DFT results

DFT-r2SCAN run on Pd3Ni3Mo (No. 176) finished: plasma frequency ωp = 2.20 eV, rms Fermi velocity ⟨v_F²⟩^(1/2) = 2.14 ×10⁵ m/s, ρ·λ = 24.2 ×10⁻¹⁶ Ω m², minimum plasma frequency = 2.13 eV, largest principal plasma frequency = 2.33 eV, ρλ product along the best axis = 22.0 ×10⁻¹⁶ Ω m²
DFT-r2SCAN run on Ga2Ag2GeO6 (No. 12) finished: electron occupation of the 4d subshell per silver atom = 9.8, centroid of the occupied Ag 4d PDOS (E_VBM = 0) = -2.85 eV, electron occupation of the 4s subshell per gallium atom = 0.5, centroid of the occupied Ga 4s PDOS (E_VBM = 0) = -6.70 eV, electron occupation of the 4p subshell per gallium atom = 0.7, centroid of the occupied Ga 4p PDOS (E_VBM = 0) = -4.73 eV